Calculated properties

YMn5Al7 (space group Cm, #8) | DFT-r2SCAN | resistivity times mean free path along worst axis: 46.5 ×10⁻¹⁶ Ω m²
Pd2CuAu (space group R-3m, #166) | DFT-r2SCAN | resistivity times mean free path along worst axis: 14.1 ×10⁻¹⁶ Ω m²
Sr2CaAl9 (space group R-3m) | DFT-r2SCAN | resistivity times mean free path along worst axis: 20.9 ×10⁻¹⁶ Ω m²
Tl2AgF6 (space group P42/mnm) | DFT-r2SCAN | resistivity times mean free path along worst axis: 70.6 ×10⁻¹⁶ Ω m²
Fe2RhPt4Cu (space group P4mm, #99) | DFT-r2SCAN | resistivity times mean free path along worst axis: 21.1 ×10⁻¹⁶ Ω m² | spin polarisation of current: 39 %
PrMn4Al8 (space group I4/mmm, #139) | DFT-r2SCAN | resistivity times mean free path along worst axis: 31.8 ×10⁻¹⁶ Ω m²
BaSc4O6 (space group Cmcm, #63) | DFT-r2SCAN | resistivity times mean free path along worst axis: 43.2 ×10⁻¹⁶ Ω m²
La3AgIn3 (space group C2/m, #12) | DFT-r2SCAN | resistivity times mean free path along worst axis: 63.5 ×10⁻¹⁶ Ω m²
Pt2AuAl (space group P4/mmm) | DFT-r2SCAN | resistivity times mean free path along worst axis: 56.8 ×10⁻¹⁶ Ω m²
NiGe (space group P63/mmc, #194) | DFT-r2SCAN | resistivity times mean free path along worst axis: 12.0 ×10⁻¹⁶ Ω m²
BaSr2Au4 (space group Immm, #71) | DFT-r2SCAN | resistivity times mean free path along worst axis: 30.4 ×10⁻¹⁶ Ω m²
Ca8CuGa2 (space group C2/m, #12) | DFT-r2SCAN | resistivity times mean free path along worst axis: 57.9 ×10⁻¹⁶ Ω m²
Ca3Pt2Ga2 (space group Pbcm, #57) | DFT-r2SCAN | resistivity times mean free path along worst axis: 81.1 ×10⁻¹⁶ Ω m²
Ho2Ni12As7 (space group P-6) | DFT-r2SCAN | resistivity times mean free path along worst axis: 51.2 ×10⁻¹⁶ Ω m²
Sr2LaAg2 (space group P4/mbm) | DFT-r2SCAN | resistivity times mean free path along worst axis: 28.3 ×10⁻¹⁶ Ω m²
Sr2RhPd3Sn4 (space group P-4m2, #115) | DFT-r2SCAN | resistivity times mean free path along worst axis: 38.0 ×10⁻¹⁶ Ω m²
LaIr2In7 (space group I4/mmm, #139) | DFT-r2SCAN | resistivity times mean free path along worst axis: 21.0 ×10⁻¹⁶ Ω m²
Ba5Pt2Au5 (space group C2/m, #12) | DFT-r2SCAN | resistivity times mean free path along worst axis: 39.7 ×10⁻¹⁶ Ω m²
Pd4AuTe8 (space group R-3m, #166) | r2SCAN+rVV10 | resistivity times mean free path along worst axis: 21.2 ×10⁻¹⁶ Ω m²
LiRh3Si2 (space group P-3m1, #164) | DFT-r2SCAN | resistivity times mean free path along worst axis: 16.6 ×10⁻¹⁶ Ω m²
Ho3Os (space group Pnma) | DFT-r2SCAN | resistivity times mean free path along worst axis: 34.0 ×10⁻¹⁶ Ω m²
LaPt2Si3 (space group I4/mmm) | DFT-r2SCAN | resistivity times mean free path along worst axis: 25.1 ×10⁻¹⁶ Ω m²
Ta4NbV (space group C2/m, #12) | DFT-r2SCAN | resistivity times mean free path along worst axis: 12.3 ×10⁻¹⁶ Ω m²
Zr6InSb2 (space group P-62m) | DFT-r2SCAN | resistivity times mean free path along worst axis: 76.5 ×10⁻¹⁶ Ω m²